Calculated properties

Within binary-encounter-Bethe (BEB) theory on G0W0 levels//ωB97X-D3(BJ), gaseous Fe(CO) (name: carbonyliron) (remark: not checked against measurements; a ground state's spin is unsure) is found to have a peak value of the total electron ionisation cross-section Q_ion of 7.75 Å² and an electron impact energy at maximum σ_ion of 84 eV.

gaseous MgCpPh (name: (cyclopentadienyl)(phenyl)magnesium) was studied in binary-encounter-Bethe (BEB) theory on Hartree-Fock orbitals with an ωB97M-V threshold (remark: this method missed its lab check), where its peak value of the total electron ionisation cross-section Q_ion equals 26.2 Å².

Within binary-encounter-Bethe (BEB) theory on G0W0 levels//ωB97X-D3(BJ), gaseous Al(NH2)2 (name: diamidoaluminium) (remark: this method missed its lab check) is found to have a peak value of the total electron ionisation cross-section Q_ion of 9.13 Å².

Within binary-encounter-Bethe (BEB) theory on G0W0 levels//ωB97X-D3(BJ), gaseous CuCp(OH) (name: (cyclopentadienyl)(hydroxo)copper) (remark: not checked against measurements) is found to have a peak value of the total electron ionisation cross-section Q_ion of 16.6 Å² and an electron impact energy at maximum σ_ion of 89 eV.

Within binary-encounter-Bethe (BEB) theory on G0W0 levels//ωB97X-D3(BJ), gaseous WOF2 (name: difluorooxotungsten) (remark: not checked against measurements) is found to have a peak value of the total electron ionisation cross-section Q_ion of 8.42 Å² and an electron impact energy at maximum σ_ion of 96 eV.

Within binary-encounter-Bethe (BEB) theory on G0W0 levels//ωB97X-D3(BJ), gaseous IrH(PF3)3 (name: hydridotris(trifluorophosphine)iridium) (remark: not checked against measurements) is found to have a peak value of the total electron ionisation cross-section Q_ion of 24.4 Å² and an electron impact energy at maximum σ_ion of 98 eV.

Within binary-encounter-Bethe (BEB) theory on G0W0 levels//ωB97X-D3(BJ), gaseous RuBr2(CO)4 (name: dibromotetracarbonylruthenium) (remark: not checked against measurements) is found to have a peak value of the total electron ionisation cross-section Q_ion of 25.7 Å² and an electron impact energy at maximum σ_ion of 76 eV.

gaseous SiFBrI2 (name: bromofluorodiiodosilane) was studied in binary-encounter-Bethe (BEB) theory on Hartree-Fock orbitals with an ωB97M-V threshold (remark: this method missed its lab check), where its peak value of the total electron ionisation cross-section Q_ion equals 16.6 Å².

Within binary-encounter-Bethe (BEB) theory on G0W0 levels//ωB97X-D3(BJ), gaseous Mo(allyl) (name: (allyl)molybdenum) (remark: not checked against measurements) is found to have a peak value of the total electron ionisation cross-section Q_ion of 17.3 Å² and an electron impact energy at maximum σ_ion of 62 eV.

Within binary-encounter-Bethe (BEB) theory on G0W0 levels//ωB97X-D3(BJ), gaseous MgEt(NH2) (name: amido(ethyl)magnesium) (remark: this method missed its lab check) is found to have a peak value of the total electron ionisation cross-section Q_ion of 12.6 Å².

Within binary-encounter-Bethe (BEB) theory on G0W0 levels//ωB97X-D3(BJ), gaseous InCl(PH3) (name: chloro(phosphine)indium) (remark: this method missed its lab check) is found to have a peak value of the total electron ionisation cross-section Q_ion of 13.7 Å².

gaseous CO(OH)2 (name: carbonic acid) was studied in binary-encounter-Bethe (BEB) theory on G0W0 levels//ωB97X-D3(BJ) (remark: this method missed its lab check), where its peak value of the total electron ionisation cross-section Q_ion equals 6.84 Å².

gaseous CoCp(CO)2 (name: dicarbonyl(cyclopentadienyl)cobalt) was studied in binary-encounter-Bethe (BEB) theory on G0W0 levels//ωB97X-D3(BJ) (remark: not checked against measurements), where its peak value of the total electron ionisation cross-section Q_ion equals 21.5 Å² and its electron impact energy at maximum σ_ion equals 88 eV.

Within binary-encounter-Bethe (BEB) theory on Hartree-Fock orbitals with an ωB97M-V threshold, gaseous GaMe2(NEtMe) (name: (ethylmethylamido)dimethylgallium) (remark: this method missed its lab check) is found to have a peak value of the total electron ionisation cross-section Q_ion of 19.4 Å².

gaseous AlMe2(NMe2) (name: (dimethylamido)dimethylaluminium) was studied in binary-encounter-Bethe (BEB) theory on G0W0 levels//ωB97X-D3(BJ) (remark: this method missed its lab check), where its peak value of the total electron ionisation cross-section Q_ion equals 18.5 Å².

Within binary-encounter-Bethe (BEB) theory on Hartree-Fock orbitals with an ωB97M-V threshold, gaseous SiH2I (name: iodosilyl radical) (remark: this method missed its lab check) is found to have a peak value of the total electron ionisation cross-section Q_ion of 9.59 Å².